ZrTiO4 (P-3m1) was studied in PBE+D3(BJ), where its a equals 3.134 Å, its length of lattice vector c equals 9.066 Å, its mass per unit volume equals 4.373 g/cc and its average nearest-neighbor distance equals 2.049 Å. As measured, ZrTiO4 (orthorhombic, Pbcn) has a density of 5.15 g/cm³ (theoretical density from unit cell).
Ti4Co7Ge3Si3 (R3m) (-3% biaxial strain in the (0001) plane) was studied in DFT-r2SCAN, where its a equals 10.30 Å, its length of lattice vector c equals 6.637 Å, its mass per unit volume equals 7.400 g/cc, its average nearest-neighbor distance equals 2.332 Å, its smallest first-neighbour distance of cobalt equals 2.229 Å and its distance from Co to its farthest first-shell neighbor equals 2.699 Å.
Within DFT-PBEsol, ScInN$_{2}$ (C2/m) (ε$_{biax}$ = -1% in the (001) plane) is found to have an a of 10.60 Å, a b-axis length of 3.204 Å, a length of lattice vector c of 5.612 Å, a mass per unit volume of 6.625 g/cc, an average nearest-neighbor distance of 2.240 Å and a smallest first-neighbour distance of scandium of 2.210 Å.
Within DFT-PBE, SrTl (Pm$\bar{3}$m) is found to have an a of 4.116 Å. Measurements on SrTl (Pm-3m) find a = 4.032 Å (CsCl type (B2), X-ray diffraction).
Within DFT-PBEsol, SrTaP$_{2}$Cl (Ima2) (ε$_{biax}$ = +1.2% in the (001) plane) is found to have an a of 9.870 Å, a b-axis length of 7.023 Å, a length of lattice vector c of 6.612 Å, a mass per unit volume of 5.304 g/cc, an average nearest-neighbor distance of 2.509 Å and a smallest first-neighbour distance of strontium of 2.938 Å.
Cd$_{6}$MnO$_{8}$ (Fm$\bar{3}$m) was studied in PBE+U, where its a equals 9.413 Å.
Within DFT-PBE, MnFe$_{4}$Co$_{3}$ (Cmm2) is found to have an a of 2.810 Å, a b-axis length of 4.035 Å, a length of lattice vector c of 16.09 Å, a mass per unit volume of 8.286 g/cc, an average nearest-neighbor distance of 2.448 Å and a smallest first-neighbour distance of iron of 2.447 Å.
Ga$_{2}$TeSe (R3m) was studied in PBE+D3(BJ), where its a equals 3.939 Å, its length of lattice vector c equals 24.30 Å, its mass per unit volume equals 5.279 g/cc, its average nearest-neighbor distance equals 2.517 Å, its smallest first-neighbour distance of selenium equals 2.533 Å and its distance from Se to its farthest first-shell neighbor equals 2.533 Å.
Within DFT-PBEsol, Ga5BAs6 (P3m1) is found to have an a of 3.927 Å, a length of lattice vector c of 19.30 Å, a mass per unit volume of 5.213 g/cc, an average nearest-neighbor distance of 2.362 Å, a smallest first-neighbour distance of boron of 2.065 Å and a distance from B to its farthest first-shell neighbor of 2.065 Å.
La$_{5}$N$_{4}$Sb (C2/m) (ε$_{biax}$ = -0.5% in the (010) plane) was studied in DFT-PBEsol, where its a equals 12.24 Å, its b-axis length equals 3.695 Å, its length of lattice vector c equals 10.82 Å, its mass per unit volume equals 6.641 g/cc, its average nearest-neighbor distance equals 2.540 Å and its smallest first-neighbour distance of nitrogen equals 2.389 Å.
TaNbCN (Cm) was studied in DFT-PBE, where its a equals 7.743 Å, its b-axis length equals 3.006 Å, its length of lattice vector c equals 5.204 Å, its mass per unit volume equals 11.08 g/cc, its average nearest-neighbor distance equals 2.232 Å and its conventional unit cell angle β equals 132.1 °.
spinel ZnIn$_{2}$O$_{4}$ (Fd$\bar{3}$m) (uniaxial strain ∥ [111]: +1%) was studied in DFT-PBE, where its a equals 9.068 Å, its mass per unit volume equals 6.397 g/cc, its average nearest-neighbor distance equals 2.103 Å, its smallest first-neighbour distance of oxygen equals 2.058 Å, its distance from O to its farthest first-shell neighbor equals 2.212 Å and its average transverse strain equals -0.277 %.
Zr$_{2}$Ni (I4/mcm) (at 4 GPa) was studied in DFT-PBEsol, where its a equals 6.368 Å, its length of lattice vector c equals 5.085 Å, its mass per unit volume equals 7.768 g/cc, its average nearest-neighbor distance equals 2.649 Å, its smallest first-neighbour distance of zirconium equals 2.703 Å and its distance from Zr to its farthest first-shell neighbor equals 3.373 Å. Measurements on Zr2Ni (I4/mcm) at ambient pressure find a density of 7.234 g/cm³ (single crystal, 293 K). Measurements on Zr2Ni (CuAl2 type, I4/mcm) at ambient pressure find a = 6.47, c = 5.24 Å (X-ray diffraction).
Pb$_{3}$Si$_{5}$ (Pmm2) was studied in DFT-r2SCAN, where its a equals 4.059 Å, its b-axis length equals 4.241 Å, its length of lattice vector c equals 12.48 Å, its mass per unit volume equals 5.890 g/cc, its average nearest-neighbor distance equals 2.503 Å and its smallest first-neighbour distance of silicon equals 2.397 Å.
Y$_{2}$Ni$_{3}$PCl (R3m) was studied in DFT-PBE, where its a equals 5.334 Å, its length of lattice vector c equals 15.04 Å, its mass per unit volume equals 5.652 g/cc and its average nearest-neighbor distance equals 2.391 Å.
Within rev-vdW-DF2, Sn$_{7}$ZnO$_{8}$ (Cm) is found to have an a of 5.222 Å, a b-axis length of 4.487 Å, a length of lattice vector c of 23.44 Å, a mass per unit volume of 6.223 g/cc, an average nearest-neighbor distance of 2.138 Å and a conventional unit cell angle β of 95.61 °.